Relaxed structures from a DFT study of these cases:
- B on Si's site with added H near the interface of Si3N4 on Si(001)
- B on Si's site near the interface of Si3N4 on Si(001)

They can include metastable forms and reference structures, such as a clean host or a free molecule. Learned potentials proposed many of the starting structures, and made any amorphous part.

A periodic cell (BH19N72Si162, charge +1, net moment 1 μB), relaxed in r2SCAN:
254
Lattice="11.5491 0 0 0 11.5491 0 0.5542 0.4135 28.1478" pbc="T T T"
N 6.867 3.538 0.027
Si 6.566 8.956 0.037
N 11.409 5.029 0.11
N 6.565 10.645 0.128
H 0.099 6.001 0.269
N 4.04 3.933 0.468
N 4.16 0.224 0.578
Si 9.723 0.453 0.796
Si 9.923 4.56 0.978
Si 9.725 8.472 0.955
Si 2.484 3.456 1.145
Si 5.644 3.799 1.212
Si 2.551 11.52 1.236
Si 2.819 7.72 1.329
Si 5.649 11.415 1.414
Si 5.217 7.833 1.542
Si 9.969 2.364 2.227
Si 2.131 5.66 2.354
Si 9.772 6.392 2.385
Si 5.888 5.806 2.511
Si 9.64 10.192 2.493
Si 5.998 1.917 2.579
Si 2.167 9.629 2.581
Si 2.272 1.804 2.712
Si 5.721 9.67 2.932
Si 8.04 2.152 3.73
Si 0.188 6.043 3.705
Si 0.207 2.137 3.793
Si 7.878 6.042 3.775
Si 0.103 9.87 3.772
Si 3.974 5.761 3.895
Si 7.827 9.839 3.956
Si 4.154 1.921 4.059
Si 3.844 9.725 4.224
Si 0.188 4.097 5.12
Si 7.935 4.068 5.123
Si 0.171 0.211 5.2
Si 7.901 0.259 5.231
Si 0.171 7.912 5.155
Si 7.858 7.875 5.25
Si 4.055 3.915 5.312
Si 3.962 7.685 5.33
Si 4.013 0.108 5.5
Si 9.835 4.038 6.522
Si 9.816 0.162 6.604
Si 2.071 4.013 6.572
Si 6.032 4.013 6.57
Si 2.027 7.832 6.621
Si 5.942 7.822 6.613
Si 9.812 7.841 6.563
Si 2.019 0.186 6.692
Si 6.021 0.168 6.688
Si 9.821 2.128 7.922
Si 9.817 5.925 7.945
Si 2.047 2.132 7.993
Si 5.987 2.123 7.987
Si 2.065 5.912 7.969
Si 5.983 5.908 7.974
Si 5.983 9.741 7.984
Si 2.077 9.753 7.982
Si 9.814 9.754 7.958
Si 4.019 2.129 9.298
Si 7.921 2.12 9.321
Si 4.022 5.931 9.292
Si 7.904 5.911 9.334
Si 11.715 5.907 9.343
Si 7.896 9.721 9.349
Si 4.029 9.752 9.31
Si 11.694 2.125 9.353
Si 11.722 9.724 9.356
Si 4.027 0.16 10.601
Si 7.906 0.162 10.62
Si 11.727 11.701 10.634
Si 4.012 4.039 10.684
Si 7.893 4.015 10.736
Si 11.723 4.031 10.746
Si 4.03 7.822 10.697
Si 7.895 7.798 10.74
Si 11.735 7.795 10.745
Si 5.958 0.194 11.931
Si 9.816 11.65 11.987
Si 2.114 11.723 11.963
Si 2.122 4.047 12.091
Si 5.921 4.026 12.059
Si 9.815 4.019 12.114
Si 2.129 7.798 12.109
Si 5.941 7.79 12.088
Si 9.814 7.769 12.121
Si 9.842 2.013 13.323
Si 2.089 9.814 13.321
Si 6.019 9.826 13.259
Si 2.153 2.075 13.352
Si 5.867 2.072 13.355
Si 9.827 9.745 13.38
Si 5.909 5.872 13.54
Si 2.15 5.899 13.584
Si 9.804 5.889 13.578
Si 7.857 1.984 14.547
Si 4.082 9.947 14.533
Si 11.785 1.971 14.658
Si 7.883 9.721 14.692
Si 11.749 9.774 14.744
Si 3.986 2.1 14.841
Si 7.823 5.817 14.923
Si 11.76 5.892 14.953
Si 4.055 5.869 15.072
Si 4.175 8.138 15.923
Si 7.862 11.696 15.955
Si 7.867 3.714 16.085
Si 11.716 3.796 16.097
Si 7.799 7.841 16.149
Si 3.906 11.682 16.136
Si 11.813 11.698 16.139
Si 11.844 7.92 16.215
Si 3.996 3.803 16.552
H 9.651 9.779 17.092
B 2.06 11.181 17.055
Si 9.743 0.668 17.288
Si 9.803 3.154 17.295
Si 9.767 8.295 17.31
Si 2.394 8.53 17.319
Si 5.984 11.658 17.396
Si 5.924 8.484 17.462
Si 6.157 3.201 17.645
Si 1.82 3.487 17.743
N 2.121 10.157 18.074
N 6.063 10.087 18.185
H 2.553 1.341 18.455
N 6.247 1.525 18.453
N 2.788 7.37 18.531
N 1.738 1.925 18.621
N 5.673 7.324 18.727
H 6.382 6.595 18.767
N 9.791 4.02 18.875
N 6.625 4.325 18.942
N 1.283 4.675 18.947
H 11.591 7.261 18.926
H 6.78 10.058 18.919
Si 4.195 6.806 19.407
N 11.169 9.925 19.416
Si 9.974 11.196 19.414
N 3.99 5.083 19.456
Si 1.378 7.351 19.541
Si 9.853 8.748 19.613
Si 8.209 4.079 19.667
Si 1.296 10.183 19.676
Si 11.308 4.318 19.768
Si 0.831 1.456 20.073
N 8.798 10.121 20.138
N 10.73 0.923 20.219
Si 6.41 1.684 20.218
Si 5.347 4.289 20.195
Si 2.433 4.935 20.301
H 10.096 1.692 20.411
N 1.738 8.797 20.469
N 7.815 2.63 20.611
N 5.09 2.693 20.696
N 0.503 3.011 20.675
N 1.677 11.574 20.696
N 1.745 6.396 20.859
H 4.028 10.247 20.867
N 9.299 7.791 20.975
N 8.374 5.069 21.078
H 6.136 8.649 21.063
N 4.182 7.181 21.177
N 10.932 5.124 21.282
N 5.997 0.569 21.514
Si 2.619 7.787 21.512
H 6.513 5.772 21.602
Si 8.366 9.244 21.595
N 5.77 5.088 21.672
Si 9.571 6.183 21.677
N 6.64 9.24 21.724
N 3.073 4.398 21.831
N 4.002 10.398 21.877
Si 8.287 3.609 21.99
Si 11.237 3.545 22.061
Si 4.881 1.8 22.16
Si 4.283 5.715 22.218
Si 2.664 11.482 22.194
Si 5.713 10.58 22.293
N 3.162 1.588 22.363
N 9.779 2.805 22.376
H 11.592 8.809 22.502
Si 2.497 3.121 22.844
H 11.019 11.604 22.797
N 11.31 7.996 23.038
N 2.417 8.114 23.098
N 0.811 3.064 23.224
N 8.973 9.562 23.23
N 9.276 6.445 23.412
N 7.985 3.829 23.706
N 5.437 2.041 23.818
Si 9.821 8.104 23.824
N 2.092 10.858 23.776
N 10.893 11.549 23.807
N 8.223 0.962 23.856
Si 9.101 2.436 23.899
N 4.215 5.964 23.923
Si 1.114 7.449 23.909
N 6.06 10.831 24.004
N 1.357 5.807 24.094
H 4.432 7.935 24.245
Si 9.231 11.1 24.175
Si 2.672 9.272 24.306
Si 6.59 0.893 24.443
N 3.079 3.539 24.382
H 0.59 5.305 24.532
Si 8.385 5.349 24.473
Si 2.822 5.216 24.749
N 4.303 8.84 24.691
Si 11.979 2.756 24.845
Si 0.804 11.556 24.761
N 7.036 6.318 24.889
Si 5.49 5.653 25.022
N 10.27 2.529 25.073
Si 4.465 2.807 25.07
N 1.413 8.449 25.31
Si 5.561 9.78 25.287
N 1.294 1.498 25.533
N 10.103 8.408 25.55
N 5.24 4.148 25.794
N 11.943 4.095 25.912
N 8.817 10.849 25.855
N 9.113 4.911 26.007
N 11.9 10.723 26.136
N 6.582 1.017 26.191
Si 10.298 3.744 26.246
Si 11.672 9.044 26.247
N 3.928 1.739 26.318
N 6.988 8.85 26.286
Si 8.827 9.235 26.349
Si 6.766 7.086 26.448
N 2.812 5.344 26.493
N 4.756 10.586 26.527
N 5.191 6.528 26.58
Si 2.308 1.723 26.937
Si 8.008 0.397 27.029
Si 5.041 0.642 27
H 4.032 10.049 26.985
Si 4.442 5.068 27.074
Si 1.418 4.58 27.165
H 10.227 3.275 27.631
Si 8.583 5.098 27.677
N 7.786 6.594 27.698
Si 12.007 11.076 27.815
N 9.041 1.329 27.911
N 2.057 3.184 27.943
H 2.986 8.311 28.047
N 11.612 9.251 28.018
N 2.041 11.888 27.996
H 7.757 2.984 28.112
H 8.388 7.322 28.074
N 8.85 9.01 28.061

A periodic cell (BH19N72Si162, charge -1, net moment 1 μB), relaxed in r2SCAN:
254
Lattice="11.5491 0 0 0 11.5491 0 0.5542 0.4135 28.1478" pbc="T T T"
N 6.838 3.531 0.009
N 11.382 5.04 0.063
Si 6.569 8.954 0.054
N 6.561 10.642 0.125
H 0.074 6.008 0.245
N 4.024 3.949 0.442
N 4.158 0.248 0.564
Si 9.705 0.448 0.823
Si 9.919 4.547 0.969
Si 9.716 8.449 0.986
Si 2.464 3.486 1.133
Si 5.624 3.803 1.202
Si 2.552 11.538 1.237
Si 2.82 7.734 1.316
Si 5.643 11.421 1.409
Si 5.213 7.831 1.541
Si 9.97 2.367 2.219
Si 2.123 5.676 2.335
Si 9.763 6.373 2.375
Si 5.884 5.803 2.504
Si 9.624 10.192 2.492
Si 5.99 1.923 2.568
Si 2.166 9.643 2.566
Si 2.268 1.824 2.691
Si 5.714 9.676 2.923
Si 8.035 2.158 3.716
Si 0.184 6.045 3.696
Si 0.206 2.141 3.782
Si 7.871 6.033 3.771
Si 0.102 9.87 3.765
Si 3.965 5.766 3.881
Si 4.145 1.93 4.044
Si 7.82 9.831 3.954
Si 3.84 9.72 4.215
Si 0.199 4.099 5.105
Si 7.938 4.065 5.118
Si 0.174 7.908 5.146
Si 0.178 0.213 5.184
Si 7.9 0.26 5.214
Si 7.855 7.868 5.245
Si 4.055 3.921 5.298
Si 3.954 7.687 5.322
Si 4.011 0.114 5.477
Si 9.847 4.036 6.506
Si 9.822 0.162 6.581
Si 2.076 4.01 6.564
Si 6.03 4.017 6.559
Si 2.027 7.819 6.621
Si 5.937 7.816 6.606
Si 9.814 7.831 6.558
Si 2.023 0.181 6.678
Si 6.019 0.174 6.669
Si 9.843 2.126 7.898
Si 9.827 5.91 7.937
Si 9.822 9.756 7.931
Si 2.065 2.127 7.978
Si 5.995 2.128 7.971
Si 2.072 5.902 7.968
Si 5.983 5.906 7.967
Si 2.081 9.749 7.966
Si 5.984 9.746 7.962
Si 4.031 2.12 9.291
Si 7.943 2.123 9.29
Si 11.714 2.115 9.34
Si 4.027 5.917 9.298
Si 7.906 5.893 9.323
Si 11.726 5.893 9.341
Si 7.905 9.73 9.317
Si 11.728 9.724 9.339
Si 4.033 9.751 9.296
Si 4.044 0.155 10.596
Si 7.924 0.174 10.59
Si 11.746 11.695 10.627
Si 4.023 4.021 10.692
Si 7.897 3.993 10.734
Si 11.742 4.012 10.745
Si 4.045 7.823 10.687
Si 7.922 7.8 10.694
Si 11.748 7.795 10.727
Si 5.986 0.188 11.909
Si 5.984 7.775 12.037
Si 2.132 11.714 11.962
Si 9.827 11.669 11.963
Si 2.135 4.018 12.105
Si 5.925 3.954 12.072
Si 9.827 4.03 12.098
Si 2.139 7.802 12.095
Si 9.825 7.791 12.092
Si 6.108 9.808 13.203
Si 9.815 2.03 13.304
Si 2.129 9.814 13.325
Si 2.139 2.044 13.387
Si 5.809 1.996 13.417
Si 9.863 9.768 13.353
Si 5.981 5.851 13.467
Si 2.179 5.899 13.558
Si 9.839 5.918 13.55
Si 7.839 1.967 14.545
Si 4.184 9.87 14.453
Si 11.738 2.021 14.655
Si 7.938 9.723 14.681
Si 11.765 9.86 14.729
Si 7.866 5.812 14.895
Si 11.789 5.968 14.936
Si 3.896 1.941 14.974
Si 4.145 5.829 14.958
Si 4.358 8.043 15.808
Si 7.836 11.689 15.961
Si 7.875 3.709 16.064
Si 11.704 3.87 16.07
Si 7.9 7.833 16.127
Si 0.388 8.027 16.191
Si 3.931 11.371 16.242
Si 11.671 11.765 16.151
Si 4.064 3.862 16.455
Si 2.598 8.71 17.082
H 9.662 9.749 17.232
N 2.626 10.517 17.216
Si 9.666 0.651 17.345
Si 9.799 3.144 17.282
Si 9.852 8.256 17.323
Si 6.041 8.464 17.435
Si 5.994 11.616 17.413
Si 6.161 3.201 17.622
Si 1.931 3.739 17.576
B 1.495 11.405 17.635
H 2.054 2.341 18.075
N 6.134 10.051 18.197
N 6.225 1.521 18.448
N 2.954 7.61 18.437
H 6.427 6.529 18.702
N 5.797 7.327 18.728
N 9.763 4.029 18.844
H 11.783 7.486 18.758
N 6.619 4.323 18.938
H 6.867 10.004 18.92
N 1.297 4.697 18.957
N 1.216 11.713 19.015
N 3.995 5.2 19.433
Si 4.273 6.919 19.371
Si 1.532 7.631 19.406
Si 9.789 11.07 19.486
Si 8.201 4.065 19.664
Si 11.312 4.244 19.687
Si 9.763 8.62 19.657
N 11.044 9.81 19.677
N 8.595 9.937 20.07
Si 6.37 1.694 20.2
Si 5.322 4.328 20.17
Si 2.42 5.115 20.248
Si 1.042 10.375 20.154
Si 0.447 1.133 20.329
N 1.973 9.037 20.359
N 10.326 0.726 20.524
N 11.938 2.814 20.505
N 7.791 2.615 20.608
H 9.698 1.495 20.73
N 5.068 2.73 20.693
N 1.768 6.623 20.736
N 9.226 7.695 21.024
H 3.893 10.419 20.966
N 8.393 5.027 21.091
H 6.023 8.647 21.13
N 10.988 5.049 21.223
N 4.219 7.275 21.168
N 5.963 0.574 21.497
Si 2.676 7.948 21.485
N 1.207 11.533 21.462
N 5.75 5.125 21.649
H 6.511 5.791 21.585
Si 8.268 9.158 21.616
Si 9.605 6.111 21.689
N 3.008 4.508 21.777
N 6.546 9.213 21.799
Si 11.236 3.458 21.96
Si 8.272 3.576 21.991
N 3.93 10.489 21.985
Si 4.875 1.815 22.155
Si 4.275 5.79 22.185
Si 5.663 10.603 22.327
N 3.167 1.64 22.372
N 9.771 2.795 22.371
Si 2.605 11.548 22.474
H 11.536 8.906 22.583
Si 2.499 3.185 22.784
H 11.099 11.485 22.859
N 11.295 8.024 23.024
N 0.816 3.056 23.143
N 2.393 8.229 23.079
N 8.937 9.519 23.227
N 9.335 6.382 23.432
N 7.975 3.798 23.706
N 5.438 2.045 23.812
Si 9.813 8.074 23.833
N 8.226 0.946 23.856
Si 9.106 2.417 23.895
N 4.218 6.001 23.897
Si 1.114 7.495 23.879
N 10.899 11.475 23.861
N 1.375 5.851 24.029
N 6.05 10.846 24.027
N 2.182 10.903 24.049
Si 9.223 11.069 24.178
N 3.071 3.578 24.334
H 4.448 7.931 24.259
H 0.596 5.342 24.438
Si 2.687 9.278 24.4
Si 6.591 0.902 24.455
Si 8.396 5.31 24.48
Si 2.821 5.253 24.719
N 4.315 8.82 24.732
Si 11.996 2.783 24.787
N 7.053 6.304 24.871
Si 0.776 11.555 24.866
N 10.295 2.532 25.039
Si 4.444 2.817 25.045
Si 5.495 5.662 24.998
N 1.396 8.439 25.327
Si 5.571 9.78 25.308
N 1.257 1.53 25.552
N 10.095 8.399 25.557
N 11.955 4.136 25.839
N 5.221 4.16 25.761
N 8.79 10.837 25.853
N 9.107 4.865 26.012
N 6.581 1.039 26.198
Si 10.329 3.733 26.23
N 11.85 10.717 26.216
N 3.909 1.754 26.297
N 6.987 8.841 26.282
Si 11.661 9.031 26.288
Si 6.777 7.079 26.436
Si 8.818 9.228 26.358
N 2.808 5.372 26.461
N 4.76 10.6 26.533
N 5.199 6.53 26.554
Si 2.291 1.741 26.942
Si 5.03 0.665 26.993
H 4.072 10.056 27.035
Si 8.004 11.944 27.035
Si 1.408 4.604 27.125
Si 4.434 5.08 27.051
H 10.336 3.251 27.61
Si 8.577 5.072 27.678
N 7.8 6.58 27.677
N 9.057 1.326 27.89
N 2.044 3.213 27.916
Si 12.001 11.064 27.885
H 3.003 8.324 28.028
N 2.036 11.904 27.996
H 7.728 2.977 28.102
H 8.39 7.308 28.069
N 8.849 9.001 28.066
N 11.62 9.21 28.061

A periodic cell (BH19N72Si162, charge -1, net moment 1 μB), relaxed in r2SCAN:
254
Lattice="11.5491 0 0 0 11.5491 0 0.5542 0.4135 28.1478" pbc="T T T"
N 6.856 3.531 0.02
Si 6.561 8.95 0.045
N 11.396 5.028 0.084
N 6.552 10.638 0.115
H 0.119 5.983 0.288
N 4.037 3.932 0.458
N 4.156 0.224 0.565
Si 9.711 0.455 0.8
Si 9.921 4.558 0.98
Si 9.717 8.464 0.972
Si 2.479 3.461 1.144
Si 5.639 3.797 1.212
Si 2.549 11.518 1.236
Si 2.821 7.724 1.325
Si 5.644 11.415 1.409
Si 5.214 7.829 1.544
Si 9.97 2.368 2.217
Si 2.131 5.664 2.344
Si 9.773 6.39 2.376
Si 5.891 5.804 2.509
Si 9.635 10.204 2.482
Si 5.994 1.916 2.575
Si 2.17 9.635 2.574
Si 2.27 1.804 2.701
Si 5.722 9.675 2.924
Si 8.039 2.159 3.722
Si 0.19 6.051 3.701
Si 0.205 2.143 3.787
Si 7.879 6.044 3.772
Si 0.107 9.879 3.766
Si 3.972 5.768 3.889
Si 7.83 9.844 3.951
Si 4.149 1.927 4.053
Si 3.848 9.727 4.219
Si 0.196 4.103 5.109
Si 7.94 4.073 5.119
Si 0.18 7.921 5.143
Si 0.175 0.218 5.195
Si 7.903 0.265 5.225
Si 7.862 7.882 5.243
Si 4.057 3.923 5.305
Si 3.959 7.694 5.325
Si 4.015 0.116 5.49
Si 9.845 4.05 6.514
Si 9.821 0.172 6.6
Si 2.075 4.022 6.568
Si 6.033 4.028 6.565
Si 2.03 7.836 6.62
Si 5.942 7.829 6.605
Si 9.823 7.852 6.551
Si 2.024 0.191 6.689
Si 6.023 0.181 6.685
Si 9.833 2.143 7.913
Si 9.835 5.941 7.93
Si 9.82 9.761 7.947
Si 2.059 2.143 7.987
Si 5.994 2.141 7.982
Si 2.071 5.921 7.965
Si 5.988 5.923 7.969
Si 5.985 9.749 7.975
Si 2.08 9.758 7.978
Si 4.027 2.145 9.3
Si 7.934 2.146 9.315
Si 4.026 5.944 9.294
Si 7.92 5.938 9.313
Si 11.727 5.921 9.342
Si 7.901 9.728 9.339
Si 4.033 9.761 9.309
Si 11.707 2.14 9.351
Si 11.729 9.735 9.354
Si 4.037 0.173 10.597
Si 7.916 0.176 10.596
Si 11.735 0.166 10.63
Si 11.74 4.05 10.749
Si 4.02 4.059 10.691
Si 7.917 4.058 10.72
Si 4.032 7.834 10.705
Si 7.905 7.806 10.742
Si 11.744 7.808 10.749
Si 5.977 0.21 11.912
Si 2.124 0.194 11.96
Si 5.949 4.089 12.034
Si 9.818 11.663 11.97
Si 2.131 4.069 12.109
Si 9.83 4.053 12.11
Si 2.132 7.817 12.124
Si 5.949 7.797 12.087
Si 9.825 7.778 12.122
Si 6.037 9.839 13.241
Si 9.852 2.034 13.29
Si 5.933 2.125 13.288
Si 2.091 9.843 13.329
Si 2.166 2.089 13.362
Si 9.841 9.761 13.37
Si 2.153 5.923 13.617
Si 5.889 5.898 13.575
Si 9.826 5.909 13.606
Si 7.886 2.005 14.533
Si 4.103 9.956 14.508
Si 11.769 1.982 14.639
Si 7.896 9.721 14.676
Si 4.079 2.21 14.753
Si 11.747 9.809 14.752
Si 7.825 5.831 14.924
Si 11.781 5.92 15.016
Si 4.025 5.92 15.15
Si 7.905 11.702 15.925
Si 4.216 0.243 15.97
Si 4.1 8.238 16.007
Si 7.876 3.729 16.079
Si 11.725 3.771 16.108
Si 7.776 7.854 16.147
Si 11.759 11.72 16.133
Si 11.844 7.993 16.258
Si 3.986 3.755 16.592
H 2.863 0.372 16.746
H 9.596 9.786 17.171
Si 9.726 0.661 17.298
Si 9.801 3.134 17.287
Si 9.738 8.296 17.316
Si 2.32 8.814 17.406
Si 6.097 11.684 17.396
Si 5.917 8.53 17.469
Si 6.175 3.207 17.634
Si 1.765 3.172 17.746
B 1.634 11.741 17.655
N 6.098 10.127 18.199
N 1.979 10.396 18.271
N 1.488 1.491 18.49
N 6.294 1.54 18.457
N 2.792 7.53 18.54
H 6.386 6.664 18.81
N 5.674 7.388 18.759
N 9.805 3.988 18.876
N 6.655 4.329 18.938
N 1.35 4.447 18.94
H 11.602 7.187 18.868
H 6.829 10.076 18.921
N 4.023 5.126 19.416
Si 4.181 6.865 19.401
Si 9.884 11.144 19.433
Si 1.367 7.368 19.509
N 11.09 9.879 19.508
Si 9.791 8.701 19.624
Si 8.229 4.059 19.671
Si 11.332 4.225 19.759
Si 1.203 10.173 19.832
Si 0.713 1.327 20.095
N 8.691 10.053 20.116
Si 6.413 1.684 20.212
Si 5.368 4.309 20.169
Si 2.478 4.894 20.231
N 10.599 0.834 20.317
H 9.983 1.62 20.495
N 1.632 8.746 20.547
N 7.819 2.616 20.621
N 5.099 2.709 20.686
N 0.468 2.897 20.666
N 1.75 6.339 20.769
H 3.982 10.267 20.878
N 1.533 11.528 20.885
N 9.273 7.749 20.997
H 6.104 8.66 21.049
N 8.391 5.043 21.087
N 4.152 7.182 21.184
N 10.956 5.065 21.265
N 5.983 0.561 21.499
Si 2.57 7.726 21.52
H 6.513 5.795 21.593
Si 8.324 9.202 21.605
N 5.776 5.103 21.653
Si 9.594 6.142 21.683
N 3.081 4.382 21.795
N 6.598 9.207 21.754
N 3.975 10.404 21.891
Si 11.239 3.488 22.048
Si 8.287 3.588 21.998
Si 4.879 1.799 22.145
Si 4.28 5.708 22.201
Si 5.688 10.574 22.292
Si 2.64 11.478 22.252
N 3.167 1.58 22.361
N 9.774 2.787 22.391
H 11.585 8.764 22.48
Si 2.499 3.114 22.823
H 11.025 11.564 22.799
N 11.302 7.971 23.044
N 2.404 8.078 23.11
N 0.816 3.044 23.216
N 8.955 9.533 23.23
N 9.292 6.407 23.42
N 7.976 3.805 23.713
N 5.438 2.033 23.806
Si 9.813 8.079 23.828
N 2.103 10.838 23.829
N 10.891 11.515 23.81
N 8.219 0.94 23.852
Si 9.096 2.414 23.908
N 4.216 5.946 23.908
Si 1.098 7.429 23.929
N 6.045 10.824 24
N 1.354 5.786 24.084
H 4.44 7.92 24.23
Si 9.225 11.076 24.174
Si 2.668 9.241 24.319
Si 6.584 0.881 24.438
N 3.08 3.531 24.362
H 0.594 5.27 24.518
Si 8.387 5.321 24.48
Si 2.823 5.203 24.739
N 4.302 8.817 24.687
Si 11.98 2.741 24.838
Si 0.795 11.535 24.78
N 7.039 6.3 24.881
Si 5.492 5.639 25.012
N 10.272 2.507 25.073
Si 4.462 2.794 25.059
N 1.402 8.428 25.326
Si 5.557 9.766 25.284
N 1.289 1.484 25.532
N 10.095 8.393 25.551
N 5.235 4.136 25.783
N 8.806 10.833 25.85
N 11.943 4.083 25.899
N 9.111 4.881 26.01
N 6.576 1.009 26.182
N 11.883 10.71 26.151
N 3.923 1.728 26.304
Si 10.303 3.72 26.251
N 6.981 8.837 26.275
Si 11.662 9.031 26.265
Si 6.765 7.075 26.439
Si 8.817 9.222 26.352
N 2.811 5.336 26.479
N 4.745 10.577 26.515
N 5.19 6.516 26.563
Si 2.305 1.714 26.937
Si 5.036 0.633 26.995
H 4.045 10.033 27.001
Si 8.002 11.936 27.027
Si 4.44 5.059 27.066
Si 1.414 4.573 27.156
H 10.261 3.255 27.634
Si 8.582 5.083 27.681
N 7.79 6.583 27.681
Si 11.997 11.072 27.83
N 9.038 1.324 27.893
N 2.058 3.18 27.931
H 2.993 8.322 28.042
N 11.605 9.239 28.029
N 2.039 11.88 27.99
H 7.75 2.977 28.114
H 8.379 7.313 28.073
N 8.843 9.001 28.061
